Simulation summary

* α-cristobalite SiO2(101) with a single-silanol density of 4.9 nm⁻², band of the O-H stretch of OH bonded to Hf (the higher in wavenumber of 2 such; one mode per cell) at the reacting site before the step O-HfCl(OH)2* + H2O → O-Hf(OH)3* + HCl (earlier: HfCl4 binds at O-H and loses Cl as HCl, then H2O replaces the grafted group's Cl with OH, releasing HCl (twice)), 1.6 nm² cell: r²SCAN+rVV10 average interatomic distance in the bonds that stretch 0.959 angstrom, Cartesian spring constant between the bonded atoms along the internuclear axis 51.2 eV/Å²
* a shorted capacitor of wurtzite Al0.67Sc0.33N (0001) between Mo(110) electrodes, 8 cation planes thick, ordered alloy with zigzag chains of the rarer cation, bcc Mo strained to fit the film, single domain, with Ti in place of the metal of the electrode's first plane at its top interface, at the bottom electrode: LDA on r²SCAN+rVV10 geometries (remark: the same calculation in r2SCAN+rVV10 missed its lab check; an interface reacted; includes any change in the interface's bonding) ΔφBn on switching P from pointing toward the electrode to pointing away from it -0.37 eV
* rocksalt magnesium oxide, complex of a F-on-O substitution and a N-on-O substitution, charge +1, spin 1/2, about C2 symmetry, nucleus: F with 6 Mg at 2.17 to 2.25 Å, part of the defect, 2.98 Å from the atom with the most spin: HSE06 (remark: in a test radical the isotropic part was over 25% off the all-electron value) ¹⁹F isotropic hfc constant -13.4 MHz, ¹⁹F dipolar hyperfine coupling T (A∥ = A_iso + 2T) 1.01 MHz
* amorphous In-Ga-Zn-O (In:Ga:Zn = 4:1:1), O atom (neighbours In at 2.23 Å (which has 6 O), In at 2.23 Å (6 O), In at 2.23 Å (6 O)), defect-free, quenched sample 7, 1 eV broadening, energy scale calibrated to ZnO's measured peak: r²SCAN with a full core hole (remark: not checked against measurements; a learned potential made the glass) maximum cross-section σ_max of the 1st of 3 O K-edge absorption peaks 0.99 Mb, O K-edge XAS peak cross-section (peak 2 of 3) 0.81 Mb, O K-edge NEXAFS cross section at the 3rd of 3 maxima 0.67 Mb
* two-dimensional MoS2 monolayer, one impact of a neutral 25 eV Ne atom, incident along the normal, on a line that passes 1.44 Å from S at the top and 1.89 Å from S at the top, slab at 0 K: RPBE molecular dynamics (remark: not checked against measurements; one trajectory, not a mean) maximum recoil energy of any slab atom 2.37 eV
* 4H-silicon carbide, complex of an As-on-Si substitution and an interstitial F atom, 4H polytype, charge 0, on the Si site with 4 C at 1.88 to 1.89 Å, atom: C with 3 Si at 1.85 to 1.96 Å, 1 As at 1.95 Å and 1 F at 2.26 Å, 2.0 Å from the defect: r²SCAN ΔSCF (remark: such values missed their lab check) ΔEB(C 1s) relative to the same site in the perfect lattice 0.51 eV, C 1s core-level shift with respect to the site-averaged pristine bulk value 0.48 eV, initial-state contribution to the C 1s core-level shift relative to the same site in the perfect crystal 0.70 eV, screening contribution to the C 1s binding-energy shift with respect to the corresponding site in the pristine crystal -0.19 eV
* gaseous Hf(SiH3)(NMe2)3⁺, doublet, cation of: tris(dimethylamido)(silyl)hafnium: ωB97X-D3(BJ) lowest Hirshfeld spin population (Nα − Nβ) of one dimethylamido ligand 0.01, maximum integrated Hirshfeld spin density on one dimethylamino group 0.24
* amorphous In-Ga-Zn oxide (In:Ga:Zn = 2:3:1), Ga atom (bonded to 4 O; 2.65 Å from the defect) at an O vacancy (charge +2; the missing O was bonded to 2 In, 1 Ga and 1 Zn; nearest metals In at 2.0 Å, Zn at 2.0 Å, In at 2.4 Å, Ga at 2.6 Å and Ga at 3.6 Å): LAK on r²SCAN geometries (remark: such values missed their lab check; a learned potential made the glass) ⁷¹Ga C_Q 12.8 MHz
* gaseous Sn(NEtMe)2, name: bis(ethylmethylamido)tin: binary-encounter-Bethe (BEB) theory on Hartree-Fock orbitals with an ωB97M-V threshold (remark: this method missed its lab check) maximum total EI cross section 25.0 Å²
* the reaction SiH3N(CH3)2* → N(CH3)2* + SiH3* on Si-terminated C54-TiSi2(111) precovered with 10.3 Cl per nm², 1.36 nm² cell: RPBE//rev-vdW-DF2 (remark: the layer has a lower arrangement that the search missed; the barrier may be too high, as the path starts above the reactants' lowest state; the surface itself rearranges; counts from the reactant's rearranged layer; the top may be too high, as its layer is in a higher form than the reactant's; may include a further rebuilding of the surface; DFT didn't follow the whole path; it binds differently on the clean surface; the clean surface's value is doubtful) transition-state energy relative to that on the clean surface, both referenced to the gas phase 3.57 eV
* clean w-ZnO(10-10), etch step (*Br)2(*O)2(*OH)Zn → the surface without it + ZnBr2(g) (ZnBr2 leaving; once the site has reacted with 2 HBr), 1.34 nm² cell: ωB97M-V//r²SCAN+rVV10 (remark: not checked against measurements; it's only for a move to another site; the saddle may be that of another motion) forward activation energy 1.62 eV, reverse barrier height referenced to the adsorbed products 1.46 eV, overall energy barrier, desorption included (largest energy rise from any state to any later state) 3.13 eV
* interstitial O near the interface of amorphous Hf0.5Zr0.5O2 on amorphous SiO2, 4.0 Å into the amorphous Hf0.5Zr0.5O2 from interface 1, bonded to 3 Hf + 1 O at charge +2, bonded to 1 Hf + 1 Si at charge -2: HSE06 (remark: one site in one model; the glass itself may hold the carrier; includes a wider rearrangement of the stack; the defect moves or rebonds away from this site; not converged with the cell's size; this method missed its lab check; includes rebonding) ΔQ = (Σ mi ΔR_i²)^½ between charge states +2 and 0 18.7 amu^½ Å
* otherwise H-covered Si(110), band of the Si-H stretch of SiH bonded to Ge and two Si (one mode per cell) beside the reacting site before the step Si2H6(g) → Si2H5* + H* (at two bonded surface atoms (bare Ge and bare Ge)), 1.3 nm² cell: PBEsol average interatomic distance in the bonds that stretch 1.513 angstrom
* reaction SiHCl3* → SiHCl2* + Cl* on Ni-terminated δ-Ni2Si(100) (axes b < a < c) precovered with 2.9 CH2CHCH2 per nm², 1.05 nm² cell: RPBE//rev-vdW-DF2 (remark: the layer rearranges into a higher form than its reference, and a lower one may exist; a pose with a barely broken bond is lower; an adsorbed state may be short-lived; the barrier may be too high, as the path starts above the reactants' lowest state; the reactant is unbound in this method, so this means little) activation energy from the adsorbed reactant 0.42 eV
* C substituting for O, with H added, near the a-Al2O3/a-InGaZnO4 interface, 1.2 Å into the amorphous InGaZnO4 from interface 1: HISS (remark: one site in one model; a metastable level in HSE06; the glass itself may hold the carrier; the passivant doesn't stay bonded at the defect; includes a wider rearrangement of the stack; the same calculation in HSE06 missed its lab check) thermodynamic charge-state transition energy (+2/+1) measured from the valence band top of amorphous InGaZnO4 3.08 eV
* non-crystalline In-Ga oxide of metal composition In:Ga = 1:5, Ga atom (with a share of the trapped electrons; neighbours O at 1.87, 1.91 and 1.94 Å; nearest metal Ga at 2.47 Å; 1.45 Å from the defect) at an O vacancy (charge 0; the missing O was bonded to 3 Ga; nearest metals Ga at 1.4 Å, Ga at 1.7 Å, Ga at 2.1 Å, Ga at 3.1 Å and Ga at 3.6 Å): r2SCAN (remark: a learned potential made the glass) change in s-orbital occupation in the atomic sphere relative to the same atom in the defect-free structure 0.12
* Pbcn-phase HfO2 with Sr and W substituting 6.25% and 6.25% of the cations, respectively, stress-free, one quasi-random Hf28Sr2W2O64 cell: r²SCAN+rVV10 effective coordination number (ECN) of O 2.7, mean O bond length 2.066 angstrom
* rearranged form of bare monoclinic ZrO2(001), after adsorbing 11.2 HCl per nm², removal of one surface atom as H2O(g), 1.07 nm² cell: HSE06//r²SCAN+rVV10 (remark: not checked against measurements; a rebuilt layer, which a real surface needn't reach; an upper bound) E_rem, lowest value among the sites found, any ligands sourced from the surface 0.74 eV
* hydrogen ingress at the Al/Ru-terminated (110) face of RuAl, 1.3 H atoms/nm², from its most stable site on the surface to that up to 2.15 Å deep: RPBE on rescaled rev-vdW-DF2 geometries (remark: not checked against measurements) effective barrier for the overall process, ZPE not included 1.02 eV
* the gas-phase dissociative electron attachment e⁻ + MgCp(iPr) → Mg(iPr)⁻ + Cp: ωB97M-V//ωB97X-D3(BJ) (remark: not checked against measurements) reaction threshold energy from thermochemistry at 0 K 2.69 eV
* Y_1 on Al(100): RPBE (remark: the same calculation in r2SCAN+rVV10 missed its lab check on metal adatoms) adsorption energy referenced to the isolated gas-phase atom (negative if bound) -3.594 eV
* non-crystalline Ga-Zn oxide of metal composition Ga:Zn = 1:2, Zn atom (with a share of the trapped electrons; neighbours O at 2.02, 2.06 and 2.10 Å; nearest metal Ga at 2.44 Å; 3.83 Å from the defect) at interstitial H (charge -1; as a hydroxyl; nearest metals Ga at 2.3 Å, Ga at 2.5 Å, Ga at 2.5 Å, Zn at 3.0 Å and Zn at 3.5 Å): r²SCAN ΔSCF (remark: not checked against measurements; a learned potential made the glass; metals trap two of the electrons, and in HSE06 such forms are almost never as stable as charge +1; without the cell's charged background, about 0.2 eV higher per unit of positive charge) Zn 2p chemical shift in binding energy, referenced to the average of all Zn sites in the defect-free film -0.32 eV
* α-Al2O3 [R-3c], Zr on Al's site next to interstitial H, charge -2, spin 1, about C3 symmetry, nucleus: Zr with 1 H at 1.78 Å and 6 O at 2.15 to 2.26 Å, part of the defect and with the most spin: DD-PBE0 on HSE06 geometries (remark: hardly checked against measurements for such a metal; the orbital term is left out, and may be large; the isotropic part lacks core polarization) b(⁹¹Zr) (axial hf coupling, A∥ = a + 2b) 7.61 MHz
* non-crystalline In-Ga oxide of metal composition In:Ga = 2:1, Ga atom (bonded to 4 O; 2.82 Å from the defect) at interstitial H (charge +1; as a hydroxyl; nearest metals In at 2.5 Å, Ga at 2.6 Å, In at 2.6 Å, Ga at 2.8 Å and In at 2.8 Å): r2SCAN (remark: not checked against measurements; a learned potential made the glass; without the cell's charged background, about 0.2 eV higher per unit of positive charge; with the core hole its sign may differ) initial-state Ga 1s binding energy relative to the average for gallium in the defect-free film 0.08 eV, Ga 1s BE shift (initial state only, same atom, defective minus pristine) 0.05 eV
* reaction NiCp(NO)* → Ni(NO)* + (Cp)* on Ni/Si-terminated NiSi(111) precovered with 5.2 Cl per nm², 1.16 nm² cell: harmonic transition-state theory on optB88-vdW//rev-vdW-DF2 (remark: the same calculation in rev-vdW-DF2 missed its lab check on clean surfaces' barriers; the layer rearranges into a higher form than its reference, and a lower one may exist; the saddle has no imaginary mode on a rigid slab; the surface itself rearranges; the search may have missed a lower arrangement of the layer; a lower path may have been missed; DFT didn't follow the whole path; may be too fast, as any rise to the separated fragments isn't counted) decadic logarithm of the forward rate coefficient in s⁻¹ at 200 °C -8.4, decadic logarithm of the forward rate coefficient in s⁻¹ at 300 °C -4.7, decadic logarithm of the forward rate coefficient in s⁻¹ at 400 °C -2.2
* ferroelectric orthorhombic (Pca2_1) Hf0.5Zr0.5O2(111) sandwiched between short-circuited Pt(111) electrodes, 6 cation planes thick, ordered alloy, fcc Pt strained to fit the film, abrupt single-domain model, polarization counted from cubic fluorite, with 1/2 O added for each outermost cation at its top interface, at the top electrode: LDA on r²SCAN+rVV10 geometries (remark: the same calculation in r2SCAN+rVV10 missed its lab check; an electrode reconstructed; includes any change in the interface's bonding) ΔφBn on switching P from pointing toward the electrode to pointing away from it -0.36 eV
* β-Si3N4(10-10) with 4.5 NH2/nm² and 4.5 NH/nm², band of the scissor of NH2 bonded to Si (4 modes per cell) at the reacting site after the step N-H* + HfCl4 → N-HfCl3* + HCl, 1.3 nm² cell: r²SCAN+rVV10 (remark: such values missed their lab check in r2SCAN+rVV10; the product may have lower forms) mean harmonic wavenumber weighted by IR intensity 1577 cm⁻¹, harmonic vibrational frequency upon H-to-D isotopic substitution 1174 cm⁻¹
* h-BN [P63/mmc], Al on B's site next to Si on B's site, at the measured lattice, charge -1, atom: Si with 3 N at 1.72 to 1.76 Å and 1 B at 2.13 Å, part of the defect: r²SCAN ΔSCF (remark: such values missed their lab check; the frozen core may make Si's shifts 10 to 20% too large) Si 2p BE shift referenced to the silicon-on-boron defect with charge +1 -3.71 eV, initial-state contribution to the Si 2p core-level shift relative to substitutional Si on the B site in charge state +1 -3.47 eV, final-state contribution to the Si 2p core-level shift relative to Si on the B site in charge state +1 -0.24 eV
* non-crystalline In-Zn oxide of metal composition In:Zn = 1:3, O atom (bonded to 1 In and 3 Zn; 3.33 Å from the defect) at an O vacancy (charge 0; the missing O was bonded to 4 Zn; nearest metals Zn at 1.2 Å, Zn at 1.5 Å, Zn at 2.6 Å, Zn at 3.0 Å and Zn at 3.0 Å): r2SCAN (remark: such values missed their lab check; a learned potential made the glass; it may ionize in a larger cell; includes a lasting rearrangement of the glass) ¹⁷O quadrupole coupling constant (C_Q) 2.20 MHz, electric-field-gradient (EFG) asymmetry η 0.22
* P-on-Al substitutional defect at a CsCl-type NiAl Σ5 (210)[001] symmetric tilt CSL boundary, 2.73 solute atoms per nm²: LAK + Landauer transport (remark: the same calculation in r2SCAN missed its lab check on pure metals' clean boundaries; may not be converged) solute contribution to the specific grain boundary resistance 0.036 fΩ m², area-specific resistance 0.887 fΩ m², R̄ 47.4 %, ballistic Landauer conductance per unit area 0.5336 ×10¹⁵ S/m²
* 8-formula-unit perovskite BaZrO3 cell containing 1 Zn in place of Zr and 1 vacant O site, lowest arrangement found, stress-free, space group Cm, pseudocubic axes a ≤ b ≤ c, single domain at 0 K and fixed strain: r²SCAN+rVV10 with PBEsol's Born charges and ε∞ (remark: this method missed its lab check; the cell is polar, so this may be a frozen ferroelectric's response; its symmetry isn't settled) average static dielectric constant 41.8, lower bound on the static permittivity along a 37, lower bound on the static permittivity along b 37, static permittivity εc 42.0
* elementary step *HCHO → *HCO + *H on Ru(0001) in the presence of 1.9 adsorbed MeCp per nm², 1.59 nm² cell: harmonic transition-state theory on RPBE//rev-vdW-DF2 (remark: an adsorbed state may be short-lived) log10 of the reverse rate constant in s⁻¹ at 300 °C, per site at unit coverages 7.9